{"compound": "orthorhombic Al2ZnPt2RhZr3", "space_group": "Amm2", "method": "r2SCAN meta-GGA", "ηQ(Al)": 0.27}
{"compound": "orthorhombic IrCoMnTa", "space_group": "Pmmm", "method": "r2SCAN meta-GGA", "ηQ(Ta)": 0.17}
{"compound": "tetragonal AlAgBa4", "space_group": "P4/mmm", "method": "r2SCAN+rVV10", "ηQ(Ag)": 0.00, "ηQ(Al)": 0.00}
{"compound": "Ba4CuZn", "space_group": "P4/mmm", "method": "r2SCAN+rVV10", "ηQ(Cu)": 0.00, "ηQ(Zn)": 0.00}
{"compound": "trigonal Ga2Pt2ThLi", "space_group": "P-3m1", "method": "r2SCAN meta-GGA", "ηQ(Pt)": 0.00}
{"compound": "orthorhombic Pt6NiSb", "space_group": "Fmmm", "method": "r2SCAN meta-GGA", "ηQ(Ni)": 0.63}
{"compound": "tetragonal GaZn2PtRh4", "space_group": "P4/mmm", "method": "r2SCAN meta-GGA", "ηQ(Rh)": 0.05, "zz component of the Pt electric-field-gradient tensor in its principal axis system [×10²¹ V/m²]": 0.28, "ηQ(Pt)": 0.00}
{"compound": "Eu2Au3Al4Si2", "space_group": "Cmmm", "method": "r2SCAN meta-GGA", "ηQ(Eu)": 0.07, "ηQ(Si)": 0.23}
{"compound": "Ta2NbRuPt2", "space_group": "Pmma", "method": "r2SCAN meta-GGA", "ηQ(Ta)": 0.35}
{"compound": "monoclinic CuLa2Ge2", "space_group": "C2/m", "method": "r2SCAN meta-GGA", "ηQ(Cu)": 0.08}
{"compound": "orthorhombic MgBaAs2", "space_group": "Fmm2", "method": "r2SCAN+rVV10", "ηQ(Mg)": 0.05}
{"compound": "tetragonal Ga4PtRu2", "space_group": "I4/mmm", "method": "r2SCAN meta-GGA", "ηQ(Ru)": 0.18, "zz component of the Pt electric-field-gradient tensor in its principal axis system [×10²¹ V/m²]": 16.0, "ηQ(Pt)": 0.00}
{"compound": "La3PdPt2Sn3", "space_group": "P-62m", "method": "r2SCAN meta-GGA", "ηQ(La)": 0.29}
{"compound": "orthorhombic HgCeRbTe3", "space_group": "Cmcm", "method": "r2SCAN+rVV10", "ηQ(Rb)": 0.23, "zz component of the Hg electric-field-gradient tensor in its principal axis system [×10²¹ V/m²]": -13.9, "ηQ(Hg)": 0.43}
{"compound": "Ca3IrAl3Ge2", "space_group": "P-62m", "method": "r2SCAN meta-GGA", "ηQ(Ca)": 0.14, "zz component of the Ir electric-field-gradient tensor in its principal axis system [×10²¹ V/m²]": -15.4, "ηQ(Ir)": 0.00}
{"compound": "orthorhombic AlPt6Ni", "space_group": "Fmmm", "method": "r2SCAN meta-GGA", "ηQ(Ni)": 0.50}
{"compound": "orthorhombic AuGdBaSe2S", "space_group": "Cmcm", "method": "r2SCAN+rVV10", "ηQ(Ba)": 0.64}
{"compound": "orthorhombic ordered Hf0.5Zr1.5Ir", "space_group": "Pmc21", "method": "r2SCAN meta-GGA", "ηQ(Hf)": 0.41}
{"compound": "orthorhombic Au4Ti", "space_group": "Immm", "method": "r2SCAN meta-GGA", "ηQ(Ti)": 0.16}
{"compound": "orthorhombic GaAuPdMg", "space_group": "Pmmm", "method": "r2SCAN meta-GGA", "ηQ(Pd)": 0.07}
{"compound": "AgHg(CO3)2", "space_group": "C2/c", "method": "r2SCAN meta-GGA", "ηQ(Ag)": 0.16, "zz component of the Hg electric-field-gradient tensor in its principal axis system [×10²¹ V/m²]": 18.9, "ηQ(Hg)": 0.82, "magnitude of the Hg quadrupole coupling constant [MHz]": 177, "frequency of the uppermost Hg NQR line [MHz]": 97.8}
{"compound": "orthorhombic AuPdYLa", "space_group": "Amm2", "method": "r2SCAN meta-GGA", "ηQ(La)": 0.22}
{"compound": "tetragonal BiMgBaSb", "space_group": "I4/mmm", "method": "r2SCAN+rVV10", "ηQ(Bi)": 0.24}
{"compound": "YRhIr2B2", "space_group": "Cmmm", "method": "r2SCAN meta-GGA", "ηQ(Rh)": 0.59, "zz component of the Ir electric-field-gradient tensor in its principal axis system [×10²¹ V/m²]": 18.4, "ηQ(Ir)": 0.66}